Calculated properties

When W on Hf's site next to interstitial H in monoclinic HfO2 (P21/c) (net spin 1 μB at charge 0 and 2 μB at charge -1) is calculated with r²SCAN, the configuration-coordinate difference ΔQ between the q = 0 and q = -1 equilibrium geometries is 3.26 amu^½ Å and the peak atomic displacement for the 0/-1 charge-state pair is 0.27 Å.